Calculations on zinc-blende InSb (F-43m) with G₀W₀@HSE06, with HSE06's spin-orbit coupling yield an E_inv (G0W0+SOC, < 0 if inverted) of 0.10 eV and a computed Eg at the same point (G₀W₀, w/o SOC) of 0.37 eV.